Computed values

With RPBE//r2SCAN+rVV10, we obtain for the reaction Mg(C5H5)2(g) + NH2* → NH(MgC5H5)* + C5H6(g) (exchange with a surface group; the two bonds swap partners) at a surface Ga atom on GaN(0001) surface with spectator H adatoms away from the reaction site (fractional H surface coverage 0.75, Ga-H at a neighbouring site, slab supercell with 1.05 nm² surface area per side) (remark: not checked against measurements; the surface rearranged as it relaxed) a reverse barrier (largest rise from a minimum to a saddle) of 1.10 eV.
Calculations on CHC(O)CHC(CH)O* + O* -> CHC(O)CC(CH)O* + OH* on Ir (100) with rev-vdW-DF2 yield a C-H distance in the transition state (breaking bond) of 1.54 Å, a H-O distance in the transition state (forming bond) of 1.21 Å, a magnitude of the transition state's imaginary frequency (rigid slab) of 1467 cm-1, a net Bader charge on the adsorbate in the transition state of -1.71 e and a zero-point correction to the forward barrier of -0.16 eV.